Computed values

1. SiCl3OCH(CH3)2 on the mixed silicon/titanium-terminated Ti5Si3 (0001) surface: RPBE//rev-vdW-DF2 (remark: the same calculation in rev-vdW-DF2 missed its lab check on binding energies; its magnetic state may differ from rev-vdW-DF2's; the program warned about an electronic state; some starts fell apart, so it may be short-lived) harmonic Gibbs free energy of adsorption at 10 Pa and 200 °C 0.59 eV, harmonic Gibbs free energy of adsorption at 10 Pa and 300 °C 0.87 eV, harmonic Gibbs free energy of adsorption at 10 Pa and 400 °C 1.15 eV